Computed values

An O atom (bonded to 2 Si at 1.62 to 1.64 Å with an angle of 131°; 3.9 Å from the defect's centre; 1.7 Å into the Si from the interface) at a regular Si-Si bond with added H (charge 0; spin moment 1 μB; 0.5 Å into the Si from the interface) in a stack of SiO2 on Si(001) (model 3) was studied in PBEsol ΔSCF on HSE06 geometries (remark: atoms' shifts narrowly missed their lab check; one small model of the interface; the passivant doesn't stay bonded at the defect; the named bond stays whole, and another breaks; includes this model's interface dipole), where its initial-state term of the O 1s XPS chemical shift, measured from the mean peak position within the amorphous SiO2 layer of the model without the defect equals -0.20 eV and its O 1s binding energy shift arising from final-state effects, relative to the average line inside the amorphous SiO2 in the absence of the defect equals -1.34 eV.
Within optB86b-vdW on r²SCAN geometries, lithium diffusion by exchange with a vacancy in tantalum disilicide (TaSi2) (space group P6222, #180) (substitutional on the Si site, paired with V_Si) (remark: the same calculation in r2SCAN missed its lab check; a lower, disordered structure isn't counted) is found to have an Ea for diffusion at constant cv of 0.72 eV.
the surface reaction RuCl2(CO)3(ads) + SiI3(ads) → RuCl(CO)3(ads) + SiClI3(ads) on the Ru/Si-terminated (110) surface of CsCl-type RuSi was studied in optB88-vdW//rev-vdW-DF2 (remark: this method puts whole depositions too far uphill), where its energy of reaction with all species adsorbed separately equals 1.01 eV.
Within ωB97M-V//ωB97X-D3(BJ), the gas-phase dissociative ionization e⁻ + RuCpH(CO)2 → RuCpH(CO) + CO⁺ + 2 e⁻ (remark: not checked against measurements) is found to have a thermochemical threshold Eth(0 K) of 16.52 eV.
Within PBEsol, the Ruddlesden-Popper phase Sr2TiO4 with 2 La-for-Sr and 2 Na-for-Sr substitutions per 4 formula units (lowest arrangement found, stress-free, space group Cmm2, the ideal Ruddlesden-Popper cell's axes a ≤ b) (remark: the same calculation in PBEsol on the r2SCAN+rVV10 structure missed its lab check) is found to have an electronic contribution to the permittivity along a of 5.07, an ε∞ (E ∥ b) of 5.08 and a high-frequency relative permittivity parallel to the c axis of 4.62.
Within dielectric-dependent range-separated hybrid r²SCAN, substitutional rhenium on the tungsten sublattice of an unsupported 2H-WSe2 monolayer at 4% tensile biaxial strain (remark: depends on the cell's size; such values missed their lab check) is found to have a (+1/0) donor level above the valence band of 1.13 eV, a donor ionization energy (+1/0) of 0.83 eV and a (+1/0) charge transition level relative to the vacuum level of -4.72 eV.
A scandium interstitial in diamond cubic silicon (space group Fd-3m, #227) (charge 0, spin 3/2, about Td symmetry, nucleus: Si with 4 Si at 2.35 to 2.36 Å, 8.06 Å from the atom with the most spin, mean of 24 alike) was studied in HSE06 (remark: the ground state is unsure; sensitive to the k-mesh), where its integrated spin magnetization in the atom's Voronoi volume equals 0.006 electrons and its s-orbital spin population in the atom's PAW sphere equals 0.001 electrons.
Within rev-vdW-DF2//r²SCAN+rVV10, the vacancy left by removing a top Al atom (originally bonded to 5 F) and 3 F on α-AlF3(11-20) (lateral cell area of 1.39 nm²) (remark: not checked against measurements) is found to have a change in energy once the other metal atoms can change sites of -0.84 eV.
Fluorine incorporated on the oxygen sublattice in HZO (HfZrO4) (space group Pc, #7) (ordered alloy, ground-state structure in each charge state) was studied in HSE06 (remark: not checked against measurements), where its relaxation volume of the defect with charge 0 equals 2.9 Å3.
An In atom (bonded to 5 O at 2.05 to 2.25 Å) in amorphous In-Ga-Zn oxide (In:Ga:Zn = 2:2:1) (defect-free, quenched sample 8) was studied in LAK on r²SCAN geometries (remark: such values missed their lab check, which had only other elements; a learned potential made the glass; the sign means little, as η is near 1), where its C_Q (e²qQ/h) of ¹¹⁵In equals 213 MHz.
Rh_3 on graphene (lowest-energy non-flat-lying structure) was studied in r²SCAN+rVV10, where its minimum intra-cluster Rh-Rh bond length equals 2.37 Å, its d_min(C_surf) equals 2.18 Å, its Bader net charge on the supported cluster (positive = electron-deficient) equals 0.32 e, its Σm_Hirshfeld over the cluster atoms (spin only) equals 4.8 μB and its adhesion energy from a single-point free-cluster reference at the supported geometry (positive if bound) equals 1.82 eV.
Within scalar-relativistic r²SCAN, an isolated pair of neutral Xe and Ir atoms (lowest electronic state found) is found to have a highest occupied one-electron energy level at an internuclear separation of 2.6 Å of -5.12 eV and a highest occupied one-electron energy level at an internuclear separation of 2.8 Å of -5.04 eV.
Within rev-vdW-DF2, scission of surface-bound IrH(PF3)4 into surface-bound IrH(PF3)3 and PF3 on Ir(111) (remark: this method puts whole depositions too far uphill) is found to have an energy of reaction with all species adsorbed separately of -3.33 eV.
Within RPBE ΔSCF on r²SCAN+rVV10 geometries, a C atom (in C4H10AlO; bonded to H, O and 2 C) of reacted AlMe2(OiPr) (split into C4H10AlO (on Mo) and CH3 (on Mo)) on clean Mo(110) surface (coverage 0.89 × 10¹⁴ cm⁻²) (remark: not checked against measurements; other products may be lower) is found to have a core-level C 1s binding-energy shift (relative to C bonded to H, O and 2 C in gaseous AlMe2(OiPr), after adding the adsorbate-free surface's work function) of -0.70 eV.
Within HSE06, Pb on Al's site in wurtzite AlN (space group P63mc) (charge -1) is found to have a nearest-neighbor Pb–N distance (3 N atoms) of 2.24 Å, a Pb–N stretching force constant for the 3 nearest N neighbors of 9.0 eV/Å², a d(Pb–N) for the 4th nearest N atom of 2.58 Å and a spring constant along the line from lead to the 4th closest nitrogen atom of 2.4 eV/Å².
The nitrogen-calcium pair (N_{O}–Ca_{Hf}) in monoclinic hafnium dioxide (space group P21/c, #14) (charge 0, at a 3-fold site of O, C1 symmetry, local vibrational mode: the only one, mainly a stretch of O-N) was studied in r2SCAN, where its fraction of the mode's kinetic energy on one O atom 1.38 Å from the defect N atom equals 0.50 and its fraction of the mode's kinetic energy localized on the defect's N atom equals 0.49.
A Ga atom (bonded to 4 O; 3.93 Å from the defect) at an O vacancy holding one H (charge -1; as H on metal; the missing O was bonded to 2 In and 2 Zn; nearest metals Zn at 1.7 Å, Zn at 1.9 Å, In at 2.7 Å, In at 2.7 Å and Ga at 3.2 Å) in amorphous InGaZnO4 generated with a cooling rate of 270 K/ps was studied in LAK on r²SCAN geometries (remark: such values missed their lab check; a learned potential made the glass; metals trap two of the electrons, and in HSE06 such forms are almost never as stable as charge +1; includes a lasting rearrangement of the glass), where its C_Q (e²qQ/h) of ⁷¹Ga equals -23.7 MHz.
the isolated neutral V–Fe diatomic system (lowest electronic state found, interaction energy divided by the bare nuclear Coulomb repulsion) was studied in scalar-relativistic r²SCAN (remark: not checked against measurements), where its Coulomb screening function at an internuclear distance of 0.5 Å equals 0.0616, its Coulomb screening function at an internuclear distance of 0.6 Å equals 0.0369 and its Coulomb screening function at an internuclear distance of 0.7 Å equals 0.0226.
the aqueous cleavage of the Si-O bond of Si(OH)2-O in the ring Si(OH)2O(Si(OH)2O)2 (a cluster model of strained SiO2) by HF with H3O⁺ (3 additional explicit water molecules, 1 M preassociated etchant, associative pathway) was studied in r²SCAN-D4/SMD//B3LYP-D4 (remark: this method missed its lab check; in ωB97M-V/SMD it lies below a neighboring minimum, so is no barrier from that side), where its G(TS2) − G(separated reactants) for H transfer at 25 °C equals 29.7 kJ mol⁻¹.
An O atom (bonded to 4 In; 2.72 Å from the defect) at an O vacancy holding two H (charge +2; as one H on metal and a hydroxyl; the missing O was bonded to 4 In; nearest metals In at 2.1 Å, In at 2.2 Å, In at 2.3 Å, In at 2.6 Å and In at 3.6 Å) in non-crystalline In-Ga oxide of metal composition In:Ga = 2:1 was studied in r2SCAN (remark: not checked against measurements; a learned potential made the glass; without the cell's charged background, about 0.2 eV higher per unit of positive charge; with the core hole its sign may differ), where its O 1s binding energy shift without final-state effects, relative to the O average in the defect-free film equals 0.16 eV and its O 1s binding energy shift without final-state effects, relative to the same atom in the absence of the defect equals 0.21 eV.
Within collision-limit rate theory on PW6B95-D3(BJ)//ωB97X-D3(BJ), the gas-phase ligand exchange NbBr5 + Al(CH3)2Cl → NbBr4Cl + Al(CH3)2Br (remark: not checked against measurements; no saddle was found, and the real rate may be far lower) is found to have a log10 of an upper bound on the high-pressure-limit rate coefficient in cm³ molecule⁻¹ s⁻¹ at 100 °C of -10.0, a log10 of an upper bound on the high-pressure-limit rate coefficient in cm³ molecule⁻¹ s⁻¹ at 200 °C of -9.9, a log10 of an upper bound on the high-pressure-limit rate coefficient in cm³ molecule⁻¹ s⁻¹ at 300 °C of -9.8 and a log10 of an upper bound on the high-pressure-limit rate coefficient in cm³ molecule⁻¹ s⁻¹ at 400 °C of -9.7.
A C atom (bonded to H and 2 C, and to W of the surface; C-C 1.43 to 1.46 Å, C-surface W 2.52 Å; one of 3 alike) of intact adsorbed benzene on clean W(110) surface (coverage 0.88 × 10¹⁴ cm⁻²) was studied in r²SCAN ΔSCF on r²SCAN+rVV10 geometries (remark: its lab check passed, but had no case like this), where its C 1s BE (vs. EF, one-point calibration to experiment) equals 284.52 eV.
Within transition-state theory on r²SCAN+rVV10 (no better than guessing on published processes), the initial uptake of HfCl4 after the inhibitor acetic acid (100 Pa; a layer with a one-molecule gap in each cell wherever it stays) on clean Co(0001) vs. amorphous SiO2 with 4.1 OH/nm² (precursor pressure of 10 Pa) (remark: this method missed its lab check on sticking probabilities; first steps on ideal surfaces, not a film's selectivity; one patch of a glass that a learned potential made; the slab has a lower form; this approach missed its lab check on selectivity; uptake on SiO2 may be too low) is found to have a log10 of the ratio of the uptake rate on Co(0001) to that on SiO2 at 150 °C of 0.0.
heavily doped SiGe (F-43m) with 1.56% substitution of Si by Bi ([Bi] = 3.7×10²⁰ cm⁻³) (chemically ordered alloy, periodic neutral impurities, r2SCAN lattice of the undoped host, spin-orbit coupling neglected) was studied in TASK on r²SCAN geometries (remark: the same calculation in HSE06 missed its lab check; the mass is rough, as the band is strongly mixed), where its electron Drude effective mass equals 0.348 mₑ and its ωp (unscreened) equals 1.20 eV.
Within HSE06, V_O containing one H in amorphous In_1Ga_1Zn_2O_x (4-site average, local environment 2 Ga + 1 Zn) (remark: a learned potential made the glass; not checked against measurements) is found to have an easiest single-hop barrier for conversion of metal-bound hydrogen to hydroxyl, charge state +1 of 1.20 eV.
Within HSE06, interstitial B in CuAu-ordered GaAlAs2 (space group P-4m2) (an ordered alloy, with the pure elements as reservoirs) (remark: a lower state may be missing; not checked against measurements) is found to have a ΔHf (EF = E_VBM + Eg/2) of 4.01 eV, an equilibrium charge state for a mid-gap Fermi level of 1 e, a ΔEf(q = +1) with the Fermi energy at the VBM of 3.08 eV and a ΔEf(q = -1) with the Fermi energy at the VBM of 5.67 eV.
CHCHCHCHC(ads) → CCHCHCHC(ads) + H(ads) on Al-terminated γ-TiAl(110) was studied in optB88-vdW//rev-vdW-DF2 (remark: the same calculation in rev-vdW-DF2 missed its lab check), where its ETS − EIS, with the adsorbed reactant as initial state equals 0.36 eV.
The reaction RuCp2 → C10H9Ru* + H* (by C-H scission, on the surface's metal atoms; RuCp2 = bis(cyclopentadienyl)ruthenium) at a full inhibitor layer of trimethoxy(propyl)silane (bound by Si(nPr)(OMe)3 → SiC5H13O2* + CH3O*; 1.7 per nm²) on clean TiN (100) facet (lateral cell area: 1.78 nm²) was studied in r²SCAN+rVV10 (remark: not checked against measurements), where its energy of the adsorbed products relative to the separated reactants equals 1.81 eV.
gaseous Ta(NtBu)⁺ (singlet, cation of: (tert-butylimido)tantalum) was studied in r²SCAN-D4//ωB97X-D3(BJ) (remark: a ground state's spin is unsure), where its S–T gap E_triplet − E_singlet (without ZPVE) equals -0.06 eV.
The ligand transfer F* + SiCl4 → Cl* + SiFCl3, which hands Cl to a top Ti atom (originally bonded to 4 O and 2 F) on fluorinated anatase TiO2(101), with 10.3 F per nm² (lateral cell area of 1.16 nm²) was studied in r²SCAN+rVV10 (remark: this method missed its lab check on barriers), where its activation energy Ea, referenced to the adsorbed state equals 1.36 eV, its ETS relative to the separated reactants equals 1.00 eV, its reverse reaction barrier with the products still adsorbed equals 1.71 eV and its overall energy barrier, desorption included (largest energy rise from any state to any later state) equals 1.36 eV.
The hydrogen-vacancy pair (H_{i}–V_{Al}) in corundum (aluminium oxide) (most stable geometry for each charge state) was studied in DD-r²SCAN (remark: not checked against measurements), where its charge-state -1 relaxation volume, Fermi level pinned to the valence band edge equals 3.6 Å3 and its Ω_rel for q = -1 with EF at the conduction-band minimum equals -4.5 Å3.
Within HSE06 on r²SCAN geometries, an O atom (bonded to 1 In, 1 Ga and 1 Zn; 3.66 Å from the defect) at an O vacancy (charge 0; the missing O was bonded to 1 In, 1 Ga and 2 Zn; nearest metals Ga at 1.6 Å, In at 1.7 Å, Zn at 2.4 Å, Zn at 2.5 Å and Zn at 3.5 Å) in a-InGaZnO (In:Ga:Zn = 4:1:1) (remark: such values missed their lab check; a learned potential made the glass) is found to have a ¹⁷O quadrupole coupling C_Q (eQV_zz/h) of 5.51 MHz.